CuAgAu2 (space group P4/mmm, tetragonal) by r²SCAN -> ρ_calc 14.72 g cm⁻³, E_compound − E_competing phases -2 meV atom⁻¹, cohesive energy 3.47 eV atom⁻¹, DOS(EF) 0.27 per eV per atom
Pt3TlAs (space group P4/nmm, tetragonal) by r²SCAN+rVV10 -> ρ_calc 15.68 g cm⁻³, E_compound − E_competing phases 157 meV atom⁻¹, cohesive energy 4.88 eV atom⁻¹, DOS(EF) 0.50 per eV per atom
WNiP2 (space group P63/mmc, hexagonal) by r²SCAN -> ρ_calc 9.42 g cm⁻³, E_compound − E_competing phases -46 meV atom⁻¹, cohesive energy 5.35 eV atom⁻¹, DOS(EF) 0.24 per eV per atom
CeNiZn4 (space group P-6m2, hexagonal) by r²SCAN -> ρ_calc 7.75 g cm⁻³, E_compound − E_competing phases 7 meV atom⁻¹, cohesive energy 2.75 eV atom⁻¹, DOS(EF) 0.70 per eV per atom
RhZn8Si7Sb16 (space group I-4, tetragonal) by GGA-PBEsol -> ρ_calc 5.35 g cm⁻³, E_compound − E_competing phases 123 meV atom⁻¹, DOS(EF) 0.16 per eV per atom
Mo2P3 (space group C2/m, monoclinic) by r²SCAN -> ρ_calc 6.09 g cm⁻³, E_compound − E_competing phases 81 meV atom⁻¹, cohesive energy 4.82 eV atom⁻¹, DOS(EF) 0.30 per eV per atom
Sr3AsN (space group Pm-3m) by r²SCAN -> ρ_calc 4.44 g cm⁻³, E_compound − E_competing phases 28 meV atom⁻¹, cohesive energy 3.68 eV atom⁻¹
TaWMo (space group Fmm2, orthorhombic) by r²SCAN -> ρ_calc 15.55 g cm⁻³, E_compound − E_competing phases 82 meV atom⁻¹, cohesive energy 7.26 eV atom⁻¹, DOS(EF) 0.45 per eV per atom
LiEr3Ir2 (space group P-3m1) by r²SCAN -> ρ_calc 12.52 g cm⁻³, E_compound − E_competing phases 3 meV atom⁻¹, DOS(EF) 0.45 per eV per atom
Mn2ZnN (space group P21/m) by r²SCAN -> ρ_calc 6.67 g cm⁻³, E_compound − E_competing phases 18 meV atom⁻¹, cohesive energy 3.57 eV atom⁻¹, DOS(EF) 0.30 per eV per atom
kagome iron monostannide (space group P6/mmm, hexagonal) by r²SCAN -> ρ_calc 7.89 g cm⁻³, E_compound − E_competing phases 69 meV atom⁻¹, cohesive energy 3.89 eV atom⁻¹, DOS(EF) 0.45 per eV per atom
Ca3BN3 (space group P4/mmm, tetragonal) by r²SCAN -> ρ_calc 2.82 g cm⁻³, E_compound − E_competing phases -52 meV atom⁻¹, cohesive energy 5.10 eV atom⁻¹
SrZn2As2 (space group P-3m1, trigonal) by r²SCAN+rVV10 -> ρ_calc 5.55 g cm⁻³, E_compound − E_competing phases -91 meV atom⁻¹, cohesive energy 3.09 eV atom⁻¹
hafnium monochloride (space group R-3m, rhombohedral) by r²SCAN+D4 -> ρ_calc 8.04 g cm⁻³, E_compound − E_competing phases -132 meV atom⁻¹, DOS(EF) 0.17 per eV per atom
Bi2MoO6 (space group Cmce) by r²SCAN+rVV10 -> ρ_calc 8.55 g cm⁻³, E_compound − E_competing phases 53 meV atom⁻¹, cohesive energy 4.88 eV atom⁻¹ [experiment: Bi2MoO6 (γ, Pca21): density = 8.26 g/cm³ (observed density)]
CaIrIn5 (space group P4/mmm, tetragonal) by r²SCAN -> ρ_calc 8.20 g cm⁻³, E_compound − E_competing phases -8 meV atom⁻¹, cohesive energy 3.44 eV atom⁻¹, DOS(EF) 0.33 per eV per atom
chalcopyrite lithium indium telluride by r²SCAN+rVV10 -> ρ_calc 4.77 g cm⁻³, E_compound − E_competing phases -33 meV atom⁻¹, cohesive energy 3.05 eV atom⁻¹ [experiment: density = 4.87 g/cm³ (tetragonal)]
La11Ni4In9 (space group Cmmm, orthorhombic) by r²SCAN -> ρ_calc 7.10 g cm⁻³, E_compound − E_competing phases -4 meV atom⁻¹, cohesive energy 4.06 eV atom⁻¹, DOS(EF) 0.61 per eV per atom
Hg3In2S6 (space group R3, rhombohedral) by r²SCAN -> ρ_calc 5.85 g cm⁻³, E_compound − E_competing phases 50 meV atom⁻¹, cohesive energy 2.61 eV atom⁻¹
Sr2HfO4 (space group P42/ncm) by r²SCAN -> ρ_calc 6.51 g cm⁻³, E_compound − E_competing phases 11 meV atom⁻¹, cohesive energy 6.49 eV atom⁻¹
BeTe (space group F-43m) by r²SCAN+rVV10 -> ρ_calc 5.06 g cm⁻³, E_compound − E_competing phases -461 meV atom⁻¹, cohesive energy 3.66 eV atom⁻¹ [experiment: density = 5.1 g/cm³ (zincblende), cohesive energy = 661 kJ/mol (heats of formation)]
Na2Sn3I8 (space group C2/m) by r²SCAN+rVV10 -> ρ_calc 4.56 g cm⁻³, E_compound − E_competing phases 29 meV atom⁻¹, cohesive energy 2.65 eV atom⁻¹
BiBO3 (space group P21/c) by r²SCAN -> ρ_calc 6.77 g cm⁻³, E_compound − E_competing phases -1 meV atom⁻¹, cohesive energy 5.35 eV atom⁻¹
low cristobalite (silica) by r²SCAN -> ρ_calc 2.32 g cm⁻³, E_compound − E_competing phases 7 meV atom⁻¹, cohesive energy 6.46 eV atom⁻¹ [experiment: density = 2.26 g/cm³ (cristobalite, X-ray density, phase in fly ash sintered at 1200 C, X-ray diffraction), cohesive energy = 1855.3 kJ/mol, or 6.4095 eV per atom (α-cristobalite, 298 K, enthalpy of atomisation from thermochemical data)]